DFT results

Within HSEsol, BaIrRhB2 (F222) is found to have an average volume per atom of 17 A^3/atom. WRuCoCu (Pmmm) was studied in GGA-PBEsol (remark: without LO-TO splitting), where its highest Γ-point phonon frequency equals 270 cm^-1. AgAu5Cd2 (I4/mmm, tetragonal) was studied in PET-MAD-S 1.6 (machine-learned potential), where its G_VRH equals 19.04 GPa, its Hill-averaged Young's modulus equals 53.87 GPa, its C11 equals 125.1 GPa, its C12 equals 89.88 GPa, its C13 equals 97.77 GPa and its C33 equals 123.2 GPa. ScGeS (P4/nmm, tetragonal) was studied in GGA-PBEsol, where its average volume per atom equals 18 A^3/atom. Within GGA-PBEsol, WRu2VC4 (Pmm2, orthorhombic) is found to have a DOS near EF (about ±0.2 eV) of 0.220 states/eV per atom, a G_VRH of 225.0 GPa, a Hill-averaged Young's modulus of 561.4 GPa, a VRH Poisson's ratio of 0.248, an aggregate compressional wave velocity VP of 7.968 km/s and a polycrystalline shear wave velocity of 4.614 km/s. Within HSE12s+SOC, CaTiGa (P4/nmm, tetragonal) (on the lattice of CaScGa) is found to have a DOS near EF (about ±0.2 eV) of 0.395 states/eV per atom. NaTaAs2 (I-42d) was studied in GGA-PBEsol, where its hole conductivity effective mass (directional harmonic mean) equals 0.575 m_e, its C11 equals 45.87 GPa, its C12 equals 24.19 GPa, its C13 equals 23.14 GPa and its C33 equals 28.60 GPa. Within r²SCAN, roquesite (CuInS2) is found to have a min. optical phonon freq. at Γ (imag. as negative) of 70.22 cm^-1. Within GGA-PBEsol, TaAu3 (P4/mmm) is found to have a ρab (phonon-limited, 300 K) of 9.148 μΩ·cm, a c-axis ρe-ph at 300 K of 16.38 μΩ·cm, an electron-phonon coupling parameter of 0.366 and an electron mean free path (EMFP) at 300 K of 9.293 nm. Zr2Pd (Fmmm, orthorhombic) was studied in r²SCAN, where its lattice constant a equals 4.714 Å, its lattice parameter b equals 4.719 Å, its c equals 10.80 Å, its D_calc equals 7.985 g/cm^3, its mean nearest-neighbor separation equals 2.899 Å and its average distance between Zr and its 14 nearest neighbours equals 3.176 Å. Experimentally, Zr2Pd (amorphous) has a density of 7.97 g/cm³ (melt-spun metallic glass, nominal composition). Within r²SCAN, Mg2RuGa3 (R-3m, rhombohedral) is found to have an average volume per atom of 16 A^3/atom. Within PET-MAD-S 1.6 (machine-learned potential), Cu3TaS3Te (R3m, rhombohedral) is found to have a min. optical phonon freq. at Γ (imag. as negative) of 73.04 cm^-1, a κl,avg (300 K) of 4.103 W/(m·K), a phonon thermal conductivity perpendicular to the c-axis at 300 K of 4.018 W/(m·K), a κph ∥ c at 300 K of 4.275 W/(m·K) and a direction-averaged lattice contribution to the thermal conductivity at 300 K with every element isotopically pure of 4.147 W/(m·K). AuCu2Zn (Pmmm) was studied in HSE (remark: doubtful: it includes the strain energy of another functional's geometry), where its formation energy from the elements equals -0.1 eV/atom. Within SevenNet-l3i5+D3(BJ) (machine-learned potential), In3GaAl2P4As2 (Cm, monoclinic) is found to have a bulk modulus B0 of 65 GPa. Tl3VSe4 (I-43m, cubic) (+4.5% biaxial strain in the (111) plane) was studied in GGA-PBEsol, where its min. optical phonon freq. at Γ (imag. as negative) equals 28.96 cm^-1, its direction-averaged optical dielectric constant equals 9.647 and its direction-averaged n(0) equals 3.106. SnGe3Si6 (I-4m2, tetragonal) (-1% uniaxial strain along [110]) was studied in HSE, where its calculated electronic band gap equals 0.8 eV. HfGaS (P4/nmm, tetragonal) was studied in HSE, where its calculated electronic band gap equals 0.0 eV. Within HSE, SrPtCu (P-6m2) (on the lattice of SrPtZn) is found to have a DOS near EF (about ±0.2 eV) of 0.277 states/eV per atom and an average vF of 9.053 10⁵ m/s. Co2Ni3Ag (P4/mmm, tetragonal) (+1.5% biaxial strain in the (001) plane) was studied in EAM (force field) (remark: without LO-TO splitting), where its highest Γ-point phonon frequency equals 293 cm^-1. Ti6NbMoGe4 (C2/m) was studied in PET-OMat-S (machine-learned potential), where its G_VRH equals 48.20 GPa, its Hill-averaged Young's modulus equals 129.2 GPa, its VRH Poisson's ratio equals 0.340, its aggregate compressional wave velocity VP equals 5.473 km/s, its polycrystalline shear wave velocity equals 2.696 km/s and its elastic-constant Debye temperature TD equals 357.7 K. Within LDA, YPd3Al2 (P6/mmm, hexagonal) is found to have an average volume per atom of 17 A^3/atom. TiGeS2Se2 (C2/m) (on the lattice of SiGeS2Se2) was studied in HSE, where its calculated electronic band gap equals 0.0 eV. Within SevenNet-0 (machine-learned potential), ZrCu2Ga (Fm-3m, cubic) (-2.25% uniaxial strain along [111]) is found to have a total energy per atom referenced to zero strain of 0.166 meV per atom and a stress along the uniaxial loading direction (positive for tension) of -0.363 GPa. Sr4YSc7O16 (Pm, monoclinic) was studied in GGA-PBEsol, where its bulk modulus B0 equals 149 GPa.